Computed values

PdAgZn₂(110) surface (space group Fm3̄m, no. 225), 4.3 Å thick film by rev-vdW-DF2 (remark: doubtful) → density of states within about 0.2 eV of the Fermi energy 0.312 states/eV per atom
Ba₂SnBi₂ (space group P4/mbm, no. 127) by r²SCAN (remark: doubtful) → density of states within about 0.2 eV of the Fermi energy 0.454 states/eV per atom
Y₂AuSi₂(100) surface (space group P4/mbm, no. 127), 13.6 Å thick film by r²SCAN → density of states within about 0.2 eV of the Fermi energy 0.464 states/eV per atom
ZrMnPt2 (space group I-4m2), (100) surface, 3.9 Å film by HSE06 → density of states within about 0.2 eV of the Fermi energy 0.240 states/eV per atom, spin polarization ratio near the Fermi energy -1.30 %, highest spin moment of any atom 4.569 μ_B
ZrTiSi(001) surface (space group I4/mmm, no. 139), 7.3 Å thick film by r²SCAN → density of states within about 0.2 eV of the Fermi energy 1.114 states/eV per atom
Ir3Co (space group I4/mmm), (100) surface, 7.5 Å film by LDA → density of states within about 0.2 eV of the Fermi energy 1.572 states/eV per atom, spin polarization ratio near the Fermi energy -17.79 %, highest spin moment of any atom 1.642 μ_B
Ta₄Rh, thin (110)-oriented layer, around 10 Å thick, {310} surface in the parent cubic setting, substitutional Nb on the outermost Ta sites by HSE06 → density of states within about 0.2 eV of the Fermi energy 0.914 states/eV per atom
Cr₂PdTe₆ (space group P3̄1m, no. 162), two-dimensional structure, 2L by LDA → density of states within about 0.2 eV of the Fermi energy 0.518 states/eV per atom, spin polarization ratio near the Fermi energy 34.42 %, highest spin moment of any atom 2.658 μ_B
Au (space group Im-3m), (311) surface, 9.3 Å film by r2SCAN+SOC (remark: doubtful) → density of states within about 0.2 eV of the Fermi energy 0.281 states/eV per atom
Ag₄Cu(110) surface (space group P4/mmm, no. 123), 8.1 Å thick film by r²SCAN (remark: doubtful) → density of states within about 0.2 eV of the Fermi energy 0.258 states/eV per atom
Sc₆Te₂Se(010) surface (space group C2/m, no. 12), 3.8 Å thick film by PBEsol → density of states within about 0.2 eV of the Fermi energy 1.619 states/eV per atom
BaAuSn₃(100) surface (space group I4mm, no. 107), 5.0 Å thick film by PBEsol → density of states within about 0.2 eV of the Fermi energy 0.687 states/eV per atom